{"compound": "intermetallic FeCo₃PtNi₃", "space_group": "R-3m, No. 166", "system": "neutral vacant Fe site, 32-atom host supercell", "method": "GGA-PBEsol", "remark": "doubtful", "cell spin magnetic moment [Bohr magnetons]": 36.96}
{"compound": "YBiO₂I₂", "system": "substitutional Se impurity at the I site (next to 1 Bi, 4 I, 4 O and 4 Y) in a sheet, 1 of 8 replaced", "method": "GGA-PBEsol", "cell spin magnetic moment [Bohr magnetons]": 0.997, "maximum site-projected spin moment [Bohr magnetons]": 0.542}
{"compound": "delta′-SrSiO3", "space_group": "P21/c", "system": "H substituting for O (site 3 of 6), 1 in 24", "method": "AM05", "cell spin magnetic moment [Bohr magnetons]": 1.003, "maximum site-projected spin moment [Bohr magnetons]": 0.185}
{"compound": "NbCl₂BrI", "space_group": "Immm, No. 71", "system": "substitutional S impurity at the Cl site, 1 of 12 replaced", "method": "LDA", "cell spin magnetic moment [Bohr magnetons]": 1, "maximum site-projected spin moment [Bohr magnetons]": 0.479}
{"compound": "PbFAt", "system": "substitutional Sb impurity at the Pb site in a sheet, 1 of 8 replaced", "method": "r²SCAN", "cell spin magnetic moment [Bohr magnetons]": 1, "maximum site-projected spin moment [Bohr magnetons]": 0.356}
{"compound": "eulytine (bismuth orthosilicate)", "system": "substitutional B impurity at the Si site, 1 of 6 replaced", "method": "r²SCAN", "cell spin magnetic moment [Bohr magnetons]": 0.999, "maximum site-projected spin moment [Bohr magnetons]": 0.094}
{"compound": "Hf₃PtS₈ (hafnium platinum sulfide)", "system": "neutral vacant Hf site (site 1 of 2) in a sheet, 36-atom host supercell", "method": "r2SCAN+D3(BJ)", "remark": "doubtful: the moment doesn't fit the electron count, so bands are partly filled on this k-mesh", "cell spin magnetic moment [Bohr magnetons]": 3.506, "maximum site-projected spin moment [Bohr magnetons]": 0.427}
{"compound": "FeSi-type ruthenium monosilicide", "space_group": "P2₁3, No. 198", "system": "substitutional Ir impurity at the Ru site, Ir doping level: 25%", "method": "mBJ", "remark": "doubtful: the moment doesn't fit the electron count, so bands are partly filled on this k-mesh", "cell spin magnetic moment [Bohr magnetons]": 0.520, "maximum site-projected spin moment [Bohr magnetons]": 0.143}
{"compound": "K₂Cr₃O₁₀ (potassium chromium oxide)", "space_group": "P2₁/c, No. 14", "system": "neutral vacant O site (site 4 of 10), 60-atom host supercell", "method": "r²SCAN", "cell spin magnetic moment [Bohr magnetons]": 2, "maximum site-projected spin moment [Bohr magnetons]": 0.820}
{"compound": "half-Heusler TiPtGe", "system": "substitutional Cr impurity at the Ti site, Cr doping level: 12.5%", "method": "SOGGA11", "cell spin magnetic moment [Bohr magnetons]": 2, "maximum site-projected spin moment [Bohr magnetons]": 2.430}
{"compound": "D019 Fe3Ga", "space_group": "P63/mmc", "method": "optB88-vdW", "cell spin magnetic moment [Bohr magnetons]": 39.77, "maximum site-projected spin moment [Bohr magnetons]": 2.232, "experiment": "Fe3Ga (Fm-3m): ordered moment 2.18 μB (for Fe, 298 K, site D)"}
{"compound": "AlSCl", "system": "neutral vacant Al site in a sheet, 36-atom host supercell", "method": "HSEsol", "remark": "doubtful", "cell spin magnetic moment [Bohr magnetons]": 3}